Calculated properties

r²SCAN gives PbSc2S4 in Pnma an average volume of lead atoms by Bader partitioning of 22.7 Å³, an average volume of scandium atoms by Bader partitioning of 10.2 Å³ and an average volume of sulfur atoms by Bader partitioning of 27.2 Å³.
r²SCAN+rVV10 predicts that TlOsHCl6 in Cm has an average volume of thallium atoms by Bader partitioning of 31.6 Å³, an average volume of osmium atoms by Bader partitioning of 13.6 Å³, an average volume of hydrogen atoms by Bader partitioning of 2.4 Å³ and an average volume of chlorine atoms by Bader partitioning of 27.9 Å³.
r²SCAN+rVV10 predicts that Rb2LiGaCl6 in P-3m1 has an average volume of rubidium atoms by Bader partitioning of 27.7 Å³, an average volume of lithium atoms by Bader partitioning of 3.4 Å³, an average volume of gallium atoms by Bader partitioning of 8.9 Å³ and an average volume of chlorine atoms by Bader partitioning of 29.8 Å³.
r²SCAN+rVV10 gives RbLuZnTe2S in Cmcm an average volume of rubidium atoms by Bader partitioning of 27.9 Å³, an average volume of lutetium atoms by Bader partitioning of 14.9 Å³, an average volume of zinc atoms by Bader partitioning of 14.5 Å³, an average volume of tellurium atoms by Bader partitioning of 44.1 Å³ and an average volume of sulfur atoms by Bader partitioning of 30.1 Å³.
r²SCAN+rVV10 predicts that Sr3BiP in Pnma has an average volume of strontium atoms by Bader partitioning of 23.2 Å³, an average volume of bismuth atoms by Bader partitioning of 69.9 Å³ and an average volume of phosphorus atoms by Bader partitioning of 44.6 Å³.
r²SCAN gives Rb2HAsO4·2H2O in P2_1/c an average volume of rubidium atoms by Bader partitioning of 26.7 Å³, an average volume of hydrogen atoms by Bader partitioning of 1.6 Å³, an average volume of arsenic atoms by Bader partitioning of 8.3 Å³ and an average volume of oxygen atoms by Bader partitioning of 18.8 Å³.
r²SCAN predicts that Cu2PdGeS4 in I-42m has an average volume of copper atoms by Bader partitioning of 13.3 Å³, an average volume of palladium atoms by Bader partitioning of 19.6 Å³, an average volume of germanium atoms by Bader partitioning of 13.1 Å³ and an average volume of sulfur atoms by Bader partitioning of 22.3 Å³.
r²SCAN+rVV10 predicts that ZnAuTe2 in I-42d has an average volume of zinc atoms by Bader partitioning of 17.1 Å³, an average volume of gold atoms by Bader partitioning of 28.0 Å³ and an average volume of tellurium atoms by Bader partitioning of 34.9 Å³.
r²SCAN gives La2IrAgC in P4/mmm an average volume of lanthanum atoms by Bader partitioning of 22.4 Å³, an average volume of iridium atoms by Bader partitioning of 26.5 Å³, an average volume of silver atoms by Bader partitioning of 29.2 Å³ and an average volume of carbon atoms by Bader partitioning of 11.9 Å³.
r²SCAN gives PaFeH6 in R-3m an average volume of protactinium atoms by Bader partitioning of 18.3 Å³, an average volume of iron atoms by Bader partitioning of 10.2 Å³ and an average volume of hydrogen atoms by Bader partitioning of 5.0 Å³.
r²SCAN predicts that Zr3AgN in Pm-3m has an average volume of zirconium atoms by Bader partitioning of 16.1 Å³, an average volume of silver atoms by Bader partitioning of 28.4 Å³ and an average volume of nitrogen atoms by Bader partitioning of 12.4 Å³.
r²SCAN+U predicts that Ag5Cu3HP4O16 in C2/c has an average volume of silver atoms by Bader partitioning of 18.1 Å³, an average volume of copper atoms by Bader partitioning of 10.2 Å³, an average volume of hydrogen atoms by Bader partitioning of 1.0 Å³, an average volume of phosphorus atoms by Bader partitioning of 2.8 Å³ and an average volume of oxygen atoms by Bader partitioning of 13.2 Å³.
r²SCAN predicts that AgZn2Ga4 in P1 has an average volume of silver atoms by Bader partitioning of 19.6 Å³, an average volume of zinc atoms by Bader partitioning of 15.5 Å³ and an average volume of gallium atoms by Bader partitioning of 18.0 Å³.
r²SCAN+U predicts that Sr2Pb2YCu3O8 in Pmna has an average volume of strontium atoms by Bader partitioning of 16.6 Å³, an average volume of lead atoms by Bader partitioning of 22.4 Å³, an average volume of yttrium atoms by Bader partitioning of 11.8 Å³, an average volume of copper atoms by Bader partitioning of 11.4 Å³ and an average volume of oxygen atoms by Bader partitioning of 13.3 Å³.
r²SCAN gives SrLaCu10 in Pmmm an average volume of strontium atoms by Bader partitioning of 17.5 Å³, an average volume of lanthanum atoms by Bader partitioning of 20.9 Å³ and an average volume of copper atoms by Bader partitioning of 14.9 Å³.
r²SCAN gives SbO2F in Pnna an average volume of antimony atoms by Bader partitioning of 9.5 Å³, an average volume of oxygen atoms by Bader partitioning of 16.4 Å³ and an average volume of fluorine atoms by Bader partitioning of 13.8 Å³.
r²SCAN predicts that ordered Ba0.5Sr0.5Cu5 in Pmmm has an average volume of barium atoms by Bader partitioning of 23.5 Å³, an average volume of strontium atoms by Bader partitioning of 17.5 Å³ and an average volume of copper atoms by Bader partitioning of 15.3 Å³.
r²SCAN gives CaCu4Al8 in I4/mmm an average volume of calcium atoms by Bader partitioning of 13.1 Å³, an average volume of copper atoms by Bader partitioning of 18.8 Å³ and an average volume of aluminum atoms by Bader partitioning of 13.5 Å³.
r²SCAN gives FeNiAl2 in Fm-3m an average volume of iron atoms by Bader partitioning of 17.9 Å³, an average volume of nickel atoms by Bader partitioning of 17.6 Å³ and an average volume of aluminum atoms by Bader partitioning of 5.9 Å³.
r²SCAN predicts that TiTaGaC in P-6m2 has an average volume of titanium atoms by Bader partitioning of 9.6 Å³, an average volume of tantalum atoms by Bader partitioning of 13.8 Å³, an average volume of gallium atoms by Bader partitioning of 20.0 Å³ and an average volume of carbon atoms by Bader partitioning of 11.9 Å³.
r²SCAN+rVV10 predicts that Y3AlS in Pnma has an average volume of yttrium atoms by Bader partitioning of 19.6 Å³, an average volume of aluminum atoms by Bader partitioning of 40.5 Å³ and an average volume of sulfur atoms by Bader partitioning of 26.1 Å³.
r²SCAN gives CaLaNpO6 in P-31c an average volume of calcium atoms by Bader partitioning of 11.9 Å³, an average volume of lanthanum atoms by Bader partitioning of 19.9 Å³, an average volume of neptunium atoms by Bader partitioning of 13.2 Å³ and an average volume of oxygen atoms by Bader partitioning of 16.0 Å³.
r²SCAN+U gives Li2MnOF3 in P41 an average volume of lithium atoms by Bader partitioning of 3.0 Å³, an average volume of manganese atoms by Bader partitioning of 8.0 Å³, an average volume of oxygen atoms by Bader partitioning of 14.6 Å³ and an average volume of fluorine atoms by Bader partitioning of 14.4 Å³.
r²SCAN gives Zr2Pt9Bi in P4/mmm an average volume of zirconium atoms by Bader partitioning of 11.4 Å³, an average volume of platinum atoms by Bader partitioning of 17.9 Å³ and an average volume of bismuth atoms by Bader partitioning of 17.4 Å³.